Computed values

crystal; system; functional; remark; result
Si0.5Ge0.5(100)-(2×1), with one Cl on each dimer atom; "C atom (in C2H5; bonded to 3 H and C) of reacted GaEt3 (split into C4H10ClGa (with Cl from the slab, on Cl) and C2H5 (on Ge)), coverage 0.82 per nm²"; r2SCAN+rVV10; "one random arrangement of the alloy; other products may be lower"; "r(C-H) 1.09 Å; C–C bond length 1.52 Å; vertical position with respect to the top non-H surface atom prior to adsorption 0.9 Å"
am-Al2O3 with a surface OH concentration of 7.2 per nm²; "C atom (bonded to 2 H, N and C; one of 4 alike) of intact adsorbed SiH2(NEt2)2, surface concentration Γ = 0.45 nm⁻²"; r2SCAN+rVV10; "one small patch, and a learned potential made the glass; the surface is metastable, as it has a lower form"; "r(C-H) 1.09 Å; r(C-N) 1.51 Å; C–C bond length 1.52 Å; vertical position with respect to the top non-H surface atom prior to adsorption 1.1 Å"